First-principles data

[r2SCAN] BaCo2F6 (space group #162): magnetic moment = 0.67 μ_B/atom
[HSE06] Ti3Au2In (space group #123), at 8 GPa (remark: doubtful): magnetic moment = 0.45 μ_B/atom
[OFR2] FeCo2Ni2Pt (space group Amm2), Amm2 order with 71% unlike pairs: magnetic moment = 1.33 μ_B/atom
[MVS] GdPdAl (space group #189): magnetic moment = 2.47 μ_B/atom
[PBEsol] Mn2CuC (space group #166), with the lattice vectors of Mn2ZnC: magnetic moment = 1.13 μ_B/atom
[AM05] Ni2Cu3 (space group #71), ε_biax = +2% in the (100) plane, all other strains zero: magnetic moment = 0.06 μ_B/atom
[r2SCAN] Fe6SiGe (space group #123), AFM, alternating (100) planes: magnetic moment = 0.09 μ_B/atom
[rev-vdW-DF2] MnCoBi3 (space group #65): magnetic moment = 0.78 μ_B/atom
[LDA (VWN)] Co2Pt7 (space group #162), with the lattice vectors of Rh2Pt7: magnetic moment = 0.67 μ_B/atom
[HSE06+D3(BJ)] C20H12N4NiS8 (space group P-1), at 1 GPa: magnetic moment = 0.04 μ_B/atom
[HSE06] Ti2MnSe3S3 (space group #8): magnetic moment = 0.33 μ_B/atom
[r2SCAN] MnNi5Pd2 (space group #139), with the lattice vectors of MnNi5Cu2: magnetic moment = 0.90 μ_B/atom
[HISS] C4H12Br4FeP (space group F-43m), at 2 GPa: magnetic moment = 0.23 μ_B/atom
[r2SCAN] Fe4RhPd2Ni (space group #123): magnetic moment = 1.78 μ_B/atom
[PBEsol] CsOsBr6 (space group #166): magnetic moment = 0.38 μ_B/atom
[AM05] Fe4Ni8In3Ga (space group #221): magnetic moment = 0.83 μ_B/atom